First-principles data

| crystal | symmetry | case | method | remark | result | expt. |
|---|---|---|---|---|---|---|
| CuMn₂IO₆ | R3, No. 146 | - | CHGNet 0.3.0 (machine-learned potential) | - | elastic constant C44 11.57 GPa; Poisson's ratio (Hill average) 0.379; longitudinal speed of sound in a polycrystal 4.070 km/s; transverse speed of sound in a polycrystal 1.800 km/s; elastic Debye temperature 259.7 K | - |
| Cu₂CoAl₃ | P4/mmm, No. 123 | - | SevenNet-l3i5 (machine-learned potential) | doubtful: it relaxed to a cell whose proportions differ from the given one's by over 8% | elastic constant C44 49.50 GPa; Poisson's ratio (Hill average) 0.379; longitudinal speed of sound in a polycrystal 5.679 km/s; transverse speed of sound in a polycrystal 2.509 km/s; elastic Debye temperature 358.5 K | - |
| NaLiNb₂Te₄ | P3̄m1, No. 164 | lattice parameters set to NaLiNb₂Se₄ values | PET-OMat-S (machine-learned potential) | - | elastic constant C44 80.88 GPa; Poisson's ratio (Hill average) 0.330; longitudinal speed of sound in a polycrystal 4.995 km/s; transverse speed of sound in a polycrystal 2.518 km/s; elastic Debye temperature 311.0 K | - |
| HfTi₅Fe₄Cu₂ | I4/mmm, No. 139 | - | MACE-MPA-0 (machine-learned potential) | - | elastic constant C44 64.87 GPa; Poisson's ratio (Hill average) 0.318; longitudinal speed of sound in a polycrystal 5.413 km/s; transverse speed of sound in a polycrystal 2.798 km/s; elastic Debye temperature 388.3 K | - |
| Ti2Se3Te | R3m | - | r²SCAN+rVV10 | - | elastic constant C44 9.40 GPa; Poisson's ratio (Hill average) 0.274 | - |
| LiIrNiGa | F4̄3m, No. 216 | - | GGA-PBEsol | - | elastic constant C44 103.2 GPa; Poisson's ratio (Hill average) 0.315; longitudinal speed of sound in a polycrystal 4.923 km/s; transverse speed of sound in a polycrystal 2.557 km/s; elastic Debye temperature 370.7 K | - |
| LaCuSO | R3m, No. 160 | - | MACE-MPA-0 (machine-learned potential) | - | elastic constant C44 5.50 GPa; Poisson's ratio (Hill average) 0.398 | - |
| NbNi₆Ge₆ | P6/mmm, No. 191 | - | MACE-MPA-0 (machine-learned potential) | - | elastic constant C44 60.36 GPa; Poisson's ratio (Hill average) 0.307; longitudinal speed of sound in a polycrystal 5.440 km/s; transverse speed of sound in a polycrystal 2.870 km/s; elastic Debye temperature 401.6 K | - |
| CdPt₄PdSb | P4/mmm, No. 123 | - | PET-MAD-S 1.6 (machine-learned potential) | - | elastic constant C44 59.37 GPa; Poisson's ratio (Hill average) 0.351; longitudinal speed of sound in a polycrystal 3.928 km/s; transverse speed of sound in a polycrystal 1.880 km/s; elastic Debye temperature 242.9 K | - |
| MgHgSn2P4 | I-4 | - | PET-OMAD-S (machine-learned potential) | - | elastic constant C44 39.17 GPa; Poisson's ratio (Hill average) 0.295; longitudinal speed of sound in a polycrystal 4.510 km/s; transverse speed of sound in a polycrystal 2.430 km/s; elastic Debye temperature 276.8 K | - |
| ordered Na₀.₈Li₀.₂I | R3̄m, No. 166 | - | SevenNet-0 (machine-learned potential) | - | elastic constant C44 8.56 GPa; Poisson's ratio (Hill average) 0.307; longitudinal speed of sound in a polycrystal 2.535 km/s; transverse speed of sound in a polycrystal 1.337 km/s; elastic Debye temperature 138.7 K | - |
| Nb₂Co₃Cu | R3̄m, No. 166 | - | SevenNet-0 (machine-learned potential) | - | elastic constant C44 43.87 GPa; Poisson's ratio (Hill average) 0.379; longitudinal speed of sound in a polycrystal 5.572 km/s; transverse speed of sound in a polycrystal 2.460 km/s; elastic Debye temperature 352.0 K | - |
| Na₂SnMoN₄ | I4̄, No. 82 | - | PET-OMat-S (machine-learned potential) | - | elastic constant C44 49.95 GPa; Poisson's ratio (Hill average) 0.282; longitudinal speed of sound in a polycrystal 5.241 km/s; transverse speed of sound in a polycrystal 2.886 km/s; elastic Debye temperature 381.2 K | - |
| CaRh₃Si₂ | P6/mmm, No. 191 | - | PET-MAD-S 1.6 (machine-learned potential) | - | elastic constant C44 96.55 GPa; Poisson's ratio (Hill average) 0.244; longitudinal speed of sound in a polycrystal 6.389 km/s; transverse speed of sound in a polycrystal 3.719 km/s; elastic Debye temperature 486.6 K | - |
| CoPdSi₄ | R3̄m, No. 166 | - | PET-OMat-S (machine-learned potential) | - | elastic constant C44 49.43 GPa; Poisson's ratio (Hill average) 0.357; longitudinal speed of sound in a polycrystal 6.108 km/s; transverse speed of sound in a polycrystal 2.880 km/s; elastic Debye temperature 396.5 K | - |
| L12 Ni₃Pt | - | - | GGA-PBEsol | - | elastic constant C44 142.3 GPa; largest spin moment on one atom 0.679 μB; Poisson's ratio (Hill average) 0.311; longitudinal speed of sound in a polycrystal 5.314 km/s; transverse speed of sound in a polycrystal 2.784 km/s; elastic Debye temperature 408.9 K | - |
| Sc₄Ge₂N | I4/mmm, No. 139 | - | PET-OMat-S (machine-learned potential) | - | elastic constant C44 42.75 GPa; Poisson's ratio (Hill average) 0.248; longitudinal speed of sound in a polycrystal 6.279 km/s; transverse speed of sound in a polycrystal 3.634 km/s; elastic Debye temperature 453.7 K | - |
| Cd₂Zn₂S₃Te | R3m, No. 160 | - | Stillinger-Weber (force field) | - | elastic constant C44 26.23 GPa; Poisson's ratio (Hill average) 0.327; longitudinal speed of sound in a polycrystal 5.067 km/s; transverse speed of sound in a polycrystal 2.568 km/s; elastic Debye temperature 297.0 K | - |
| Ta₂V | I4/mmm, No. 139 | - | SevenNet-0 (machine-learned potential) | - | elastic constant C44 31.87 GPa; Poisson's ratio (Hill average) 0.431; longitudinal speed of sound in a polycrystal 4.292 km/s; transverse speed of sound in a polycrystal 1.498 km/s; elastic Debye temperature 197.6 K | - |
| TiSHBr | R3m | - | SevenNet-l3i5+D3(BJ) (machine-learned potential) | - | elastic constant C44 10.78 GPa; Poisson's ratio (Hill average) 0.282 | - |
| CsRbMnCl4Br2 | I-4m2 | - | PET-OMat-S (machine-learned potential) | - | elastic constant C44 4.89 GPa; Poisson's ratio (Hill average) 0.290; longitudinal speed of sound in a polycrystal 2.178 km/s; transverse speed of sound in a polycrystal 1.184 km/s; elastic Debye temperature 123.5 K | - |
| TiTa₂SnC₄ | R3m, No. 160 | - | PET-OMAD-S (machine-learned potential) | - | elastic constant C44 111.1 GPa; Poisson's ratio (Hill average) 0.268; longitudinal speed of sound in a polycrystal 6.292 km/s; transverse speed of sound in a polycrystal 3.542 km/s; elastic Debye temperature 523.6 K | - |
| WNi4Pd2Zn | P-4m2 | - | MACE-MPA-0 (machine-learned potential) | - | elastic constant C44 95.96 GPa; Poisson's ratio (Hill average) 0.309; longitudinal speed of sound in a polycrystal 5.035 km/s; transverse speed of sound in a polycrystal 2.649 km/s; elastic Debye temperature 376.3 K | - |
| SrY₄S₅ | R3̄m, No. 166 | - | PET-OMat-S (machine-learned potential) | - | elastic constant C44 63.90 GPa; Poisson's ratio (Hill average) 0.293; longitudinal speed of sound in a polycrystal 5.367 km/s; transverse speed of sound in a polycrystal 2.905 km/s; elastic Debye temperature 343.4 K | - |
| BaZn₇O₈ | P3m1, No. 156 | - | MACE-MPA-0 (machine-learned potential) | - | elastic constant C44 26.19 GPa; Poisson's ratio (Hill average) 0.375; longitudinal speed of sound in a polycrystal 5.147 km/s; transverse speed of sound in a polycrystal 2.303 km/s; elastic Debye temperature 321.8 K | - |
| TiAg2Al | P4/mmm | - | HSE | - | elastic constant C44 72.22 GPa; largest spin moment on one atom 1.128 μB; Poisson's ratio (Hill average) 0.322; longitudinal speed of sound in a polycrystal 4.736 km/s; transverse speed of sound in a polycrystal 2.427 km/s; elastic Debye temperature 316.0 K | - |
| vanadium hemicarbide | P3̄m1, No. 164 | - | SevenNet-l3i5 (machine-learned potential) | - | elastic constant C44 66.53 GPa; Poisson's ratio (Hill average) 0.338; longitudinal speed of sound in a polycrystal 7.324 km/s; transverse speed of sound in a polycrystal 3.621 km/s; elastic Debye temperature 544.7 K | V2C (phase not stated): Debye temperature 490 K (calorimetric, low-temperature specific heat) |
| SrBiFeTiO₆ | R3, No. 146 | - | PET-OMat-S (machine-learned potential) | not the ground state | elastic constant C44 46.28 GPa; Poisson's ratio (Hill average) 0.275; longitudinal speed of sound in a polycrystal 5.271 km/s; transverse speed of sound in a polycrystal 2.936 km/s; elastic Debye temperature 416.6 K | - |
| Cs3NbO8 | I-42m | on the lattice of Rb3NbO8 | MACE-MPA-0 (machine-learned potential) | - | elastic constant C44 13.49 GPa; Poisson's ratio (Hill average) 0.354; longitudinal speed of sound in a polycrystal 4.071 km/s; transverse speed of sound in a polycrystal 1.937 km/s; elastic Debye temperature 248.9 K | - |
| HgZn2S2Se | P3m1 | - | LDA | - | elastic constant C44 22.13 GPa; Poisson's ratio (Hill average) 0.343; longitudinal speed of sound in a polycrystal 4.156 km/s; transverse speed of sound in a polycrystal 2.031 km/s; elastic Debye temperature 244.2 K | - |
| LaAu₂CdGa₂ | P3̄m1, No. 164 | - | PET-OMat-S (machine-learned potential) | - | elastic constant C44 29.13 GPa; Poisson's ratio (Hill average) 0.340; longitudinal speed of sound in a polycrystal 3.353 km/s; transverse speed of sound in a polycrystal 1.652 km/s; elastic Debye temperature 198.4 K | - |
| LaYBiO2 | P4/mmm | - | MACE-MPA-0 (machine-learned potential) | - | elastic constant C44 7.07 GPa; Poisson's ratio (Hill average) 0.376 | - |